According to r²SCAN, V64Al31SnC32 (vanadium aluminum tin carbide) (P-6m2) has a formation energy of -0.6 eV/atom.

According to r2SCAN+rVV10, Ti2BN (Cmcm) has a formation energy of -1.5 eV/atom.

At the r2SCAN+U level, ZrV2O6 (zirconium vanadium oxide) (Cm) shows a formation energy of -2.9 eV/atom.

According to r2SCAN+rVV10, the Sc-Cu-In compound ScCuIn2 (Cmcm) has a formation energy of -0.3 eV/atom.

At the r²SCAN level, La27Pt17Si (P1) shows a formation energy of -1.0 eV/atom.

At the r²SCAN level, Ca2In (Pnma) shows a formation energy of -0.5 eV/atom.

At the r²SCAN level, KNa2CuO2 (potassium sodium copper oxide) (I4/mmm) shows a formation energy of -1.2 eV/atom.

At the HSE06 level, CuIn2S3I (Cm) shows a formation energy of -0.6 eV/atom.

At the r2SCAN+rVV10 level, NaNbSe2 (sodium niobium selenide) (P63/mmc) shows a formation energy of -1.2 eV/atom.

According to r²SCAN, the Pd-Al compound Pd5Al3 (Pbam) has a formation energy of -0.9 eV/atom.

According to r2SCAN+rVV10, Ag5Hg4P8Cl5 (C2/m) has a formation energy of -0.4 eV/atom.

At the HSE06 level, K2Sn(OH)6 (R-3) shows a formation energy of -1.4 eV/atom.

At the r2SCAN+rVV10 level, Li2CdGeS4 (Pmn21) shows a formation energy of -1.0 eV/atom.

According to r²SCAN, the Fe-Ga compound Fe4Ga (I4/m) has a formation energy of 0.0 eV/atom.

According to r²SCAN, Zr2NbGe2 (P4/mbm) has a formation energy of -0.8 eV/atom.

According to r²SCAN, the Li-Hf compound LiHf48 (R32) (treated as non-magnetic) has a formation energy of 0.1 eV/atom.

According to r²SCAN, Ca8Nb7SbO24(O2)4 (P1) has a formation energy of -2.8 eV/atom.

At the r²SCAN level, Hf2V2C3 (hafnium vanadium carbide) (C2/m) shows a formation energy of -0.8 eV/atom.

According to r²SCAN, SnSb2Te3 (P3m1) has a formation energy of -0.2 eV/atom.

At the r²SCAN level, the Ta-Pd-Pt compound Ta2Pd5Pt5 (C2/m) shows a formation energy of -0.5 eV/atom.

At the r²SCAN level, the Ir-Zn-In compound IrZnIn (Pnma) shows a formation energy of -0.2 eV/atom.

According to r²SCAN, In3AsS2 (Immm) has a formation energy of -0.5 eV/atom.

According to r²SCAN, Ta7Nb8C16Te (P-1) (treated as non-magnetic) has a formation energy of -0.4 eV/atom.

According to PBEsol, the Ba-Pd-Bi compound BaPdBi (Pnma) has a formation energy of -0.7 eV/atom.

At the r²SCAN level, scheelite calcium tungsten oxide shows a formation energy of -2.9 eV/atom. In experiments on it, the formation enthalpy is -1624 kJ/mol (298 K).

According to r2SCAN+U, Ca6Co3RhO12 (R-3) has a formation energy of -2.3 eV/atom.

According to r²SCAN, K2Dy4Cu4Se9 (potassium dysprosium copper selenide) (C2/m) has a formation energy of -1.5 eV/atom.

At the r²SCAN level, the Nb-Pd-Ga compound Nb6PdGa (Pm-3) shows a formation energy of -0.2 eV/atom.

According to r2SCANh, ordered BaMg0.125Zn0.875AsF (I-4m2) has a formation energy of -2.2 eV/atom.

At the r²SCAN level, the Mn-Fe-Co compound Mn6Fe2Co (P21/m) shows a formation energy of 0.1 eV/atom.

At the r²SCAN level, Pb2HfTiO6 (I4mm) shows a formation energy of -2.6 eV/atom.

At the r²SCAN level, Fe3Al2B2 (Cmmm) (no spin) shows a formation energy of -0.2 eV/atom.